Calculated properties

NiW2 in #225 was studied in PET-OMat-S (machine-learned potential), where its lowest zone-centre optic mode frequency (negative when imaginary) equals 127.1 1/cm. Within GFN1-xTB (tight binding), Al4P3As in Cm is found to have a lowest zone-centre optic mode frequency (negative when imaginary) of 73.15 1/cm.